At the PBE0-D3(BJ) level, the gas-phase reaction SiCp(NMe2)3 → SiCp(NMe2)2 + NMe2 (remark: not checked against measurements) shows an enthalpy of bond dissociation at 298 K of 379.4 kJ mol⁻¹ and a ΔrS(298 K, 1 bar) of 212 J/(mol K). At the ωB97M-V//PBE0-D3(BJ) level, the gas-phase reaction InMeF2 → InMeF + F (remark: not checked against measurements) shows an enthalpy of bond dissociation at 298 K of 467.8 kJ mol⁻¹, a Gibbs free energy change of the reaction at 298 K and 1 bar of 423 kJ mol⁻¹, a Gibbs free energy change of the reaction at 500 K and 1 bar of 392 kJ mol⁻¹ and a Gibbs free energy change of the reaction at 700 K and 1 bar of 361 kJ mol⁻¹.